crystal, theory, remark, result
non-crystalline HfSiO (atomic ratio Hf:Si:O = 16.7:16.7:66.7), HSE06, a learned potential made the glass, calculated band gap with tail states included 5.94 eV
"non-crystalline SiAlTaON (14.1 at.% Si, 11.4 at.% Al, 9 at.% Ta, 60.9 at.% O and 4.6 at.% N)", r2SCAN, a learned potential made the glass, calculated band gap (tail states included) 3.329 eV
"non-crystalline silicon tantalum aluminum oxide (Ta/(Si+Ta+Al) = 0.32, Al/(Si+Ta+Al) = 0.17)", r2SCAN, a learned potential made the glass, calculated band gap (tail states included) 3.867 eV
"non-crystalline SiYLaON (25.5 at.% Si, 9.8 at.% Y, 3.9 at.% La, 38.9 at.% O and 21.9 at.% N)", HSE06, a learned potential made the glass, calculated band gap (tail states included) 4.541 eV
amorphous Al46Si34La20 oxide, HSE06, a learned potential made the glass, calculated band gap (tail states included) 5.601 eV
"non-crystalline SiMgON (23.6 at.% Si, 18.6 at.% Mg, 41.6 at.% O and 16.2 at.% N)", HSE06, a learned potential made the glass, calculated band gap (tail states included) 4.152 eV
"non-crystalline SiSrON (26.5 at.% Si, 12.5 at.% Sr, 52.5 at.% O and 8.6 at.% N)", r2SCAN, a learned potential made the glass, calculated band gap (tail states included) 3.592 eV
amorphous Si71Ta19Ti10 oxynitride with 39% N, HSE06, a learned potential made the glass, calculated band gap (tail states included) 3.295 eV
"non-crystalline AlSiLaON (18.2 at.% Al, 17 at.% Si, 5.3 at.% La, 39.9 at.% O and 19.6 at.% N)", r2SCAN, a learned potential made the glass, calculated band gap (tail states included) 3.287 eV
"non-crystalline aluminum silicon yttrium oxide (Si/(Al+Si+Y) = 0.27, Y/(Al+Si+Y) = 0.05)", HSE06, a learned potential made the glass, calculated band gap (tail states included) 5.384 eV
"non-crystalline LaSiAlON (19.9 at.% La, 15.8 at.% Si, 4.9 at.% Al, 41 at.% O and 18.4 at.% N)", HSE06, a learned potential made the glass, calculated band gap (tail states included) 4.040 eV
"non-crystalline aluminum silicon lanthanum oxide (Si/(Al+Si+La) = 0.39, La/(Al+Si+La) = 0.12)", HSE06, a learned potential made the glass, calculated band gap (tail states included) 5.628 eV